Computed values

Within rev-vdW-DF2, SiOC(CH3)(CHC(CH3)(O)) adsorbed on Rh(100) is found to have a shortest C–Rh bond length between adsorbate and surface of 2.20 Å, a shortest O–Rh bond length between adsorbate and surface of 2.08 Å, a shortest Si–Rh bond length between adsorbate and surface of 2.34 Å, a maximum C-C bond length within the adsorbate of 1.52 Å, a maximum C–O bond distance in the adsorbate of 1.40 Å and an O-Si bond length of the adsorbed species of 1.69 Å.